β-gallium(III) oxide [C2/m], pair made of beryllium at the gallium position and hafnium at the gallium position (BeGa–HfGa), in its lowest form at each charge by r²SCAN (remark: not checked against measurements) -> relaxation volume (charge 0) -1.1 Å³, slope of the formation energy with tensile biaxial strain in the (001) plane (charge 0) 4 meV/%, slope of the formation energy with tensile strain under uniaxial stress along [100] (charge 0) -4 meV/%
interstitial H in amorphous In-Ti oxide (In:Ti = 5:1) by DD-PBE0 (remark: a learned potential made the glass; not checked against measurements; in r2SCAN it would probably ionise first at some sites) -> standard deviation over sites of the lowest single-hop barrier (charge -1, H moves among the metals) 0.32 eV
InAlP2 [P-4m2], nitrogen interstitial defect (N_i), with the pure elements as reservoirs by r2SCAN with HSE06 band edges (remark: a lower state may be missing; not checked against measurements) -> formation energy with Fermi level in mid gap 1.68 eV, most stable charge with Fermi level in mid gap -1 e
layer of atomic N on the Si-terminated C49-TiSi2(021) surface, axes a < c < b, 9.8 N atoms/nm² by rev-vdW-DF2 (remark: this method missed its lab check on pure metals; the real surface would probably be partly covered by its own adatoms; the layer reconstructs the surface, and other reconstructions may be lower; metastable, as a structure with one of the layer's atoms under the surface lies lower) -> mean adsorption energy per N atom (N taken from gaseous NH3 minus 3/2 H2, negative if exothermic) -0.13 eV
In-Ga-O in the amorphous phase (In:Ga at. ratio 1:5), Ga atom (bonded to 5 O; 3.76 Å from the defect) at interstitial H (charge -1; as H on metal; nearest metals Ga at 1.6 Å, Ga at 2.1 Å, In at 2.9 Å, Ga at 3.0 Å and Ga at 3.0 Å) by LAK on r2SCAN geometries (remark: such values missed their lab check; a learned potential made the glass; usually not the lowest form at this charge) -> quadrupole coupling C_Q of ⁷¹Ga 21.0 MHz
6L WSe2 with AbA-BcB-CaC-AbA-BcB-AbA stacking, sites lettered from the bottom, anions in capitals by LDA (remark: not checked against measurements) -> mean electrostatic potential at layer 2's atoms minus layer 1's (from the bottom) -52.5 mV, mean electrostatic potential at layer 3's atoms minus layer 2's (from the bottom) -65.9 mV, mean electrostatic potential at layer 4's atoms minus layer 3's (from the bottom) -65.4 mV, mean electrostatic potential at layer 5's atoms minus layer 4's (from the bottom) -62.6 mV, mean electrostatic potential at layer 6's atoms minus layer 5's (from the bottom) 49.7 mV
otherwise H-covered Si(001)-2×1, with its top layer of Ge, reaction Ga(C2H5)2* → GaH(C2H5)* + C2H4(g) (β-hydride elimination; the group's β H atom goes to the Ga atom that bore the alkyl) at the two atoms of one dimer (Ge-Ga(C2H5)2 and Ge-H), 2.36 nm² cell by r2SCAN+rVV10 (remark: not checked against measurements) -> activation barrier 1.30 eV, reverse barrier (from the adsorbed products) 0.43 eV, overall barrier (largest rise from any state to a later one, desorption included) 1.48 eV
2H-MoSe2 [P63/mmc], Ba on Mo's site, with the pure elements as reservoirs by HSE (remark: a hybrid suits this metal reservoir poorly; not checked against measurements) -> formation energy with Fermi level in mid gap 5.07 eV, most stable charge with Fermi level in mid gap -1 e, formation energy with Fermi level at valence band top (charge +1) 5.47 eV, formation energy with Fermi level at valence band top (charge -1) 5.78 eV, formation energy with Fermi level at valence band top (charge -2) 6.68 eV
reaction Ru(cymene)(tmm)* → Ru(cymene)* + tmm* on Ru(0001) precovered with 1.9 tmm per nm², 1.59 nm² cell, cymene: p-cymene, tmm: trimethylenemethane by RPBE//rev-vdW-DF2 (remark: only an estimate, as no saddle converged; the reactant is unbound in this method, so this means little) -> activation barrier from the adsorbed reactant 3.25 eV
HZO [Pc], pair made of lanthanum at the zirconium position and tungsten at the hafnium position (LaZr–WHf), polar orthorhombic phase, Hf and Zr in alternate (001) planes, charge -1, spin 1, about C1 symmetry, nucleus: O with 1 W at 2.06 Å, 2 Zr at 2.14 to 2.25 Å and 1 Hf at 2.26 Å, 2.06 Å from the atom with the most spin by r2SCAN on HSE06 geometries -> quadrupole coupling eQVzz/h of ¹⁷O -2.71 MHz, net spin on the atom (in its Voronoi cell) 0.071 electrons
amorphous 1:4:1 indium-gallium-zinc oxide, O atom (neighbours Ga at 1.87 Å (which has 4 O), Zn at 1.93 Å (4 O), In at 2.23 Å (6 O); 1.43 Å from the defect) at an O vacancy (charge +2; the missing O was bonded to 2 Ga and 1 Zn; nearest metals Zn at 2.0 Å, Ga at 2.3 Å, Ga at 2.6 Å, In at 3.0 Å and Ga at 3.7 Å) by LAK on r2SCAN geometries (remark: such values missed their lab check; a learned potential made the glass; includes a lasting rearrangement of the glass) -> quadrupole coupling C_Q of ¹⁷O 4.98 MHz, field-gradient asymmetry η 0.78
H:InP(001)-2×2, neutral O atom on P's site, one H on each dimer, 1.39 nm² cell by r2SCAN+rVV10 (remark: a structure isn't fully relaxed) -> mean length of the O atom's bonds to the host (in the top atomic layer (a threefold site next to one anion)) 2.10 Å
free-standing wz-GaN(0001) (bulk space group P6_3mc, thickness of 7 cation layers), 2×2 cell, with 3 × (OH⁻ added on the positive face and H⁺ added on the negative face), doped with 1 Sc for Ga per 35 Å² cell, dopants in the outermost cation layer at the polarization's positive face by r2SCAN+rVV10 (remark: this method missed its lab check) -> segregation energy from the film's middle (negative if favorable) -2.022 eV per Sc
α-cristobalite SiO2(101) terminated by 4.9 non-geminal single silanol groups per nm², reaction O-SiMe3* + AlCl3 → O-AlCl2* + SiMe3Cl (inhibitor's displacement; following O-H* + SiMe3(NMe2) → O-SiMe3* + HNMe2; the grafted Si is bonded to one O of the surface), 1.63 nm² cell by ωB97M-V//r2SCAN+rVV10 with a CCSD(T) cluster correction (remark: not checked against measurements; a higher saddle may lie on the way; other bonds change too) -> activation barrier (largest rise from a minimum to a saddle) 1.43 eV, reverse barrier (largest rise from a minimum to a saddle) 1.20 eV
Si3N4(0001) (beta phase) with surface concentrations of 6.0 × 10¹⁴ F/cm² and 6.0 × 10¹⁴ NH/cm², etch step (*N)2SiF2 + Cl(g) → (*N)SiClF2 + *N• (Cl• breaking the Si-N back bond, from the Si side; once the site has reacted with 1 HF; the site also has a dative bond to *NH2), 1.50 nm² cell by r2SCAN+rVV10 (remark: the gas has taken charge in one state, which semilocal DFT tends to put too low; the saddle covers only a later part of the step; the saddle may be that of another motion) -> zero-point correction to the activation barrier (from the adsorbed state) -0.01 eV
c-boron nitride, vacancy-assisted diffusion of substitutional oxygen on nitrogen sites, path: the lowest for long-range travel, charge +2 by HSE (remark: the pair may not be bound; a rival form or path lies close; not checked against measurements) -> lowest principal value of the saddle's elastic dipole less the ground state's orientation average (positive if it expands the crystal) -11.4 eV, middle principal value of the saddle's elastic dipole less the ground state's orientation average (positive if it expands the crystal) 17.8 eV, highest principal value of the saddle's elastic dipole less the ground state's orientation average (positive if it expands the crystal) 33.5 eV
Ti2AlN [P63/mmc], vacancy-mediated migration of calcium, on Al's site, paired with a vacancy of Al by r²SCAN (remark: not checked against measurements) -> solute-vacancy binding energy (positive if they attract) 0.27 eV
bare zinc-blende ZnS(110), etch step NF3(g) → F (on 1 Zn) + NF2 (on 1 S) (NF3 breaking its N-F bond), 1.22 nm² cell by rev-vdW-DF2//r2SCAN+rVV10 (remark: not checked against measurements) -> activation barrier (from the adsorbed state) 0.22 eV, transition-state energy (relative to the separated reactants) 0.04 eV, reverse barrier 0.37 eV, overall barrier (largest rise from any state to a later one) 0.22 eV
wurtzite GaN [P63mc], Ca on Ga's site next to In on Ga's site, charge 0, spin 1/2, about C1 symmetry, nucleus: Ga with 4 N at 1.93 to 1.96 Å, 1.96 Å from the atom with the most spin by PBEsol on HSE06 geometries (remark: the isotropic part lacks core polarization) -> isotropic ⁶⁹Ga hyperfine coupling a -54.6 MHz, axial ⁶⁹Ga hyperfine coupling b (A∥ = a + 2b) 2.24 MHz
iridium monosilicide [Pnma], vacancy-mediated migration of zinc, on Si's site, paired with a vacancy of Si, axes b < a < c by r²SCAN (remark: not checked against measurements; activation energies built on it missed their lab check) -> migration barrier (along [010]) 1.00 eV, upper bound on the migration barrier (in all three dimensions) 1.76 eV, top of the highest hop in which the guest moves (above the lowest guest-vacancy pair) 0.57 eV
aqueous conversion of [Zr(H3SiO4)(OH)2(H2O)3]⁺ (distorted octahedral, singlet, ligand bound by 1 O, protonated at O ×3) to [Zr(H3SiO4)(OH)2(H2O)4]⁺ (pentagonal bipyramidal, singlet, ligand bound by 1 O, protonated at O ×3), balanced by liquid water; ligand, in any protonation state: silicate by LC-ωPBE-D3(BJ)/SMD//B3LYP-D4 with no outer waters (remark: not checked against measurements) -> standard Gibbs energy change at 25 °C 42.5 kJ/mol
GaAlSb2 [P-4m2], carbon at the antimony position (CSb), an ordered alloy, in the growth that favours it most, with chemical potentials relative to the elements of 0 eV for C and -0.09 eV for Sb by r2SCAN+rVV10 with HSE06 band edges + a hydrogenic model with r2SCAN's band mass (remark: not checked against measurements) -> formation energy with Fermi level at valence band top (charge 0) 2.54 eV
amorphous In-Ga-Zn oxide (In:Ga:Zn = 2:3:1), O atom (bonded to 2 Ga and 1 Zn; 2.81 Å from the defect) at interstitial H (charge -1; as a hydroxyl; nearest metals Zn at 2.3 Å, Zn at 2.4 Å, In at 2.6 Å, Ga at 2.6 Å and Ga at 2.7 Å) by r²SCAN (remark: such values missed their lab check; a learned potential made the glass; metals trap two of the electrons, and in HSE06 such forms are almost never as stable as charge +1; includes a lasting rearrangement of the glass) -> quadrupole coupling C_Q of ¹⁷O 4.46 MHz, field-gradient asymmetry η 0.69
4H-silicon carbide, chlorine interstitial defect (Cl_i), 4H polytype, charge +1 by r²SCAN -> distance from Cl to Si (the 2nd to 3rd nearest Si) 2.43 Å, stretching force constant between Cl and Si (the 2nd to 3rd nearest Si) 4.6 eV/Å²
gaseous Cr(OH), name: hydroxochromium by binary-encounter-Bethe (BEB) theory on G0W0 levels//ωB97X-D3(BJ) (remark: not checked against measurements) -> electron-impact ionization rate coefficient (Maxwellian electrons, kT = 2 eV) 5e-16 m³/s, electron-impact ionization rate coefficient (Maxwellian electrons, kT = 3 eV) 2.9e-15 m³/s, electron-impact ionization rate coefficient (Maxwellian electrons, kT = 5 eV) 1.4e-14 m³/s, electron-impact ionization rate coefficient (Maxwellian electrons, kT = 10 eV) 5.7e-14 m³/s
Ga-Zn-O in the amorphous phase (Ga:Zn at. ratio 2:1), O atom (neighbours Ga at 1.90 Å (which has 4 O), Ga at 1.94 Å (4 O), Zn at 2.00 Å (4 O); 1.95 Å from the defect) at an O vacancy (charge +2; the missing O was bonded to 2 Ga and 1 Zn; nearest metals Zn at 1.8 Å, Ga at 2.1 Å, Ga at 2.6 Å, Zn at 3.0 Å and Ga at 3.3 Å) by r²SCAN (remark: not checked against measurements; a learned potential made the glass; without the cell's charged background, about 0.2 eV higher per unit of positive charge; with the core hole its sign may differ) -> initial-state O 1s binding-energy shift (relative to its element's mean in the defect-free film) 1.04 eV, initial-state O 1s binding-energy shift (relative to the same atom without the defect) 0.86 eV
ruthenium interstitial embedded in the layer of an unsupported 2H-MoS2 monolayer by HSE (remark: the same atoms are lower as another defect; such sites, shapes and spins missed their lab check) -> net spin moment (charge -1) 1 μB, distance from the Ru atom to its nearest neighbour, Mo (charge -1) 2.20 Å, Bader charge of the Ru atom (charge -1) 0.20 e
amorphous In-Zn oxide (In:Zn = 1:5), O atom (neighbours Zn at 1.96 Å (which has 4 O), Zn at 2.01 Å (4 O), Zn at 2.06 Å (4 O), Zn at 2.08 Å (5 O)), defect-free, quenched sample 3, 1 eV broadening, energy scale calibrated to ZnO's measured peak by r2SCAN with a full core hole (remark: such values missed their lab check; a learned potential made the glass) -> onset of the O K-edge absorption (where the cross-section reaches 0.25 Mb) 531.76 eV, centroid of the O K-edge absorption (over 528 to 548 eV) 538.38 eV, peak energy of the O K-edge absorption (1st of 3 peaks) 533.8 eV, peak energy of the O K-edge absorption (2nd of 3 peaks) 536.3 eV, peak energy of the O K-edge absorption (3rd of 3 peaks) 541.9 eV
gaseous Nb(O)Et3, name: triethyloxoniobium by binary-encounter-Bethe (BEB) theory on G0W0 levels//ωB97X-D3(BJ) (remark: not checked against measurements) -> total electron-impact ionization cross section at 10 eV 0.181 Å², total electron-impact ionization cross section at 12 eV 1.07 Å², total electron-impact ionization cross section at 15 eV 3.78 Å², total electron-impact ionization cross section at 20 eV 9.58 Å², total electron-impact ionization cross section at 30 eV 17.7 Å², total electron-impact ionization cross section at 50 eV 24.1 Å²
Sc_Rh in Rh(100) (site depth 1.8 Å) by rev-vdW-DF2 (remark: this method missed its lab check on pure metals) -> substitution energy (Sc taken from solid Sc, Rh returned to solid Rh) -2.27 eV, segregation energy (from the like site 3.7 Å deep, negative if this site is favored) -0.34 eV
uncovered (111) face of platinum, surface Pt atom (bonded to H and 9 Pt; level with the adsorbate-free surface's top heavy atom; one of 5 alike) beside reacted SiH4 (split into SiH (on Pt) and 3 × H (on Pt)), coverage 0.94 per nm² by PBEsol ΔSCF on r2SCAN+rVV10 geometries (remark: its lab check passed, but had no case like this; other products may be lower) -> core-level Pt 4f7/2 binding energy (from the Fermi level, calibrated to one measured line) 70.89 eV, core-level Pt 4f7/2 binding-energy shift (relative to the substrate's own line) -0.18 eV
wurtzite AlN [P63mc], Ca on Al's site next to Li on Al's site, charge -2, spin 1/2, about Cs symmetry by HSE -> net spin on all the Al atoms 0.00 electrons, net spin on all the Ca atoms 0.04 electrons, net spin on all the Li atoms 0.00 electrons, net spin on all the N atoms 0.95 electrons